Formula & Symmetry & System & Functional & Remark & ²⁷Al isotropic hyperfine coupling constant [MHz] & b(²⁷Al) = (A∥ − A_iso)/2 [MHz] \\
\hline
wurtzite aluminium nitride & P63mc & Sc_Al–Vac_N pair, charge +2, spin 1/2, about Cs symmetry, nucleus: Al with 4 N at 1.88 to 1.93 Å, 5.36 Å from the atom with the most spin, mean of 2 alike & r²SCAN on HSE06 geometries & rough, as it's sensitive to the k-mesh; the isotropic part lacks core polarization & 12.9 & 0.75 \\
sapphire (aluminum(III) oxide) & - & C_Al–Ca_Al pair, charge -1, spin 1/2, about C1 symmetry, nucleus: Al with 6 O at 1.80 to 2.10 Å, 3.16 Å from the atom with the most spin & HSE06 hybrid DFT & the isotropic part lacks core polarization & 15.0 & 1.67 \\